compound  system  functional  remark  result
Cu2O(100) with 5.6 bridging OH per nm² (a model of copper's native oxide)  reaction O-H* + HfCl4 → O-HfCl3* + HCl at a full inhibitor layer of (dimethylamino)trimethylsilane (bound by SiMe3(NMe2) + H* → SiC3H9* + C2H7N; 2.8 per nm²), less one molecule per cell,, 1.43 nm² cell  r²SCAN+rVV10  -  interatomic distance between the reacting hydrogen and chlorine atoms at the transition state 1.36 Å; interatomic distance between the reacting hafnium and oxygen atoms at the transition state 2.02 Å; interatomic distance between the reacting oxygen and hydrogen atoms at the transition state 1.63 Å; interatomic distance between the reacting hafnium and chlorine atoms at the transition state 2.71 Å
bare TiN(100)  reaction [C4H9O3P]H* + HfCl4 → [C4H9O3P]HfCl3* + HCl at a full inhibitor layer of butylphosphonic acid (bound by BuPO3H2 → PC4H10O3* + ½ H2; 5.6 per nm²), less one molecule per cell,, 1.78 nm² cell  r²SCAN+rVV10  an unconfirmed saddle  interatomic distance between the reacting hydrogen and chlorine atoms at the transition state 1.39 Å; interatomic distance between the reacting hafnium and oxygen atoms at the transition state 2.06 Å; interatomic distance between the reacting oxygen and hydrogen atoms at the transition state 1.53 Å; interatomic distance between the reacting hafnium and chlorine atoms at the transition state 2.67 Å
hydroxylated m-ZrO2(-111) with 4.5 bridging OH/nm²  reaction [C4H10O3P]H* + MoCl5 → [C4H10O3P]MoCl4* + HCl at a full inhibitor layer of butylphosphonic acid (bound by BuPO3H2 + OH* → PC4H10O3* + H2O; 4.5 per nm²), less one molecule per cell,, lateral cell area: 1.33 nm²  r²SCAN+rVV10  an unconfirmed saddle; the reference layer relaxed to a lower form  interatomic distance between the reacting hydrogen and chlorine atoms at the transition state 1.46 Å; interatomic distance between the reacting molybdenum and oxygen atoms at the transition state 2.05 Å; interatomic distance between the reacting oxygen and hydrogen atoms at the transition state 1.34 Å; interatomic distance between the reacting molybdenum and chlorine atoms at the transition state 2.60 Å
methylated a-SiO2 (SiOCH model) with 2.8 Si-CH3 and 1.4 OH per nm²  reaction O-H* + HfCl4 → O-HfCl3* + HCl at a full inhibitor layer of butylphosphonic acid (bound by BuPO3H2 + OH* → PC4H10O3* + H2O; 0.7 per nm²), lateral cell area: 1.45 nm²  r²SCAN+rVV10  one patch of a glass that a learned potential made; the slab may have a lower form  interatomic distance between the reacting hydrogen and chlorine atoms at the transition state 1.43 Å; interatomic distance between the reacting hafnium and oxygen atoms at the transition state 2.02 Å; interatomic distance between the reacting oxygen and hydrogen atoms at the transition state 1.41 Å; interatomic distance between the reacting hafnium and chlorine atoms at the transition state 2.77 Å
amorphous MoO3 surface bearing 4.1 OH groups per square nanometer, a model of the native oxide on Mo metal  reaction O-H* + HfCl4 → O-HfCl3* + HCl at a full inhibitor layer of (dimethylamino)trimethylsilane (bound by SiMe3(NMe2) + H* → SiC3H9* + C2H7N; 2.7 per nm²), less one molecule per cell,, lateral cell area: 1.46 nm²  r²SCAN+rVV10  a surface atom is drawn up, over an unknown barrier; an unconfirmed saddle; one patch of a glass that a learned potential made  interatomic distance between the reacting hydrogen and chlorine atoms at the transition state 1.31 Å; interatomic distance between the reacting hafnium and oxygen atoms at the transition state 1.99 Å; interatomic distance between the reacting oxygen and hydrogen atoms at the transition state 2.18 Å; interatomic distance between the reacting hafnium and chlorine atoms at the transition state 2.87 Å
OH-terminated amorphous Ta2O5 (4.7 OH nm⁻²)  reaction O-H* + HfCl4 → O-HfCl3* + HCl at a full inhibitor layer of ethanol (bound by EtOH + OH* → C2H5O* + H2O; 4.7 per nm²), less one molecule per cell,, lateral cell area: 1.27 nm²  r²SCAN+rVV10  one patch of a glass that a learned potential made; the slab has a lower form  interatomic distance between the reacting hydrogen and chlorine atoms at the transition state 1.41 Å; interatomic distance between the reacting hafnium and oxygen atoms at the transition state 2.27 Å; interatomic distance between the reacting oxygen and hydrogen atoms at the transition state 1.44 Å; interatomic distance between the reacting hafnium and chlorine atoms at the transition state 2.78 Å
OH-terminated amorphous Al2O3 (7.2 OH nm⁻²)  reaction O-H* + MoO2Cl2 → O-MoO2Cl* + HCl at a full inhibitor layer of ethanethiol (bound by EtSH + OH* → C2H5S* + H2O; 4.5 per nm²), lateral cell area: 1.11 nm²  r²SCAN+rVV10  an unconfirmed saddle; one patch of a glass that a learned potential made; the slab has a lower form  interatomic distance between the reacting hydrogen and chlorine atoms at the transition state 1.69 Å; interatomic distance between the reacting molybdenum and oxygen atoms at the transition state 1.98 Å; interatomic distance between the reacting oxygen and hydrogen atoms at the transition state 1.10 Å; interatomic distance between the reacting molybdenum and chlorine atoms at the transition state 3.24 Å
β-Si3N4(0001) with 6.0 OH and 6.0 NH per nm²  reaction O-H* + MoO2Cl2 → O-MoO2Cl* + HCl at a full inhibitor layer of (dimethylamino)trimethylsilane (bound by SiMe3(NMe2) + H* → SiC3H9* + C2H7N; 2.0 per nm²), less one molecule per cell,, 1.50 nm² cell  r²SCAN+rVV10  the slab has a lower form  interatomic distance between the reacting hydrogen and chlorine atoms at the transition state 1.49 Å; interatomic distance between the reacting molybdenum and oxygen atoms at the transition state 1.94 Å; interatomic distance between the reacting oxygen and hydrogen atoms at the transition state 1.28 Å; interatomic distance between the reacting molybdenum and chlorine atoms at the transition state 2.86 Å
OH-terminated amorphous HfO2 (6.7 OH nm⁻²)  reaction O-H* + HfCl4 → O-HfCl3* + HCl at a full inhibitor layer of trimethoxy(phenyl)silane (bound by SiPh(OMe)3 + H* → SiC8H11O2* + CH4O; 2.5 per nm²), less one molecule per cell,, lateral cell area: 1.19 nm²  r²SCAN+rVV10  one patch of a glass that a learned potential made; the reference layer relaxed to a lower form  interatomic distance between the reacting hydrogen and chlorine atoms at the transition state 1.42 Å; interatomic distance between the reacting hafnium and oxygen atoms at the transition state 2.18 Å; interatomic distance between the reacting oxygen and hydrogen atoms at the transition state 1.45 Å; interatomic distance between the reacting hafnium and chlorine atoms at the transition state 3.58 Å
native-oxide model for ruthenium consisting of a disordered RuO2 layer on Ru(0001) with 3.8 OH per square nanometre  reaction O-H* + HfCl4 → O-HfCl3* + HCl at a full inhibitor layer of (dimethylamino)trimethylsilane (bound by SiMe3(NMe2) + H* → SiC3H9* + C2H7N; 2.5 per nm²), lateral cell area: 1.57 nm²  r²SCAN+rVV10  one patch of a glass that a learned potential made; other bonds change too; the inhibitors move aside, over an unknown barrier  interatomic distance between the reacting hydrogen and chlorine atoms at the transition state 1.34 Å; interatomic distance between the reacting hafnium and oxygen atoms at the transition state 2.00 Å; interatomic distance between the reacting oxygen and hydrogen atoms at the transition state 1.67 Å; interatomic distance between the reacting hafnium and chlorine atoms at the transition state 2.76 Å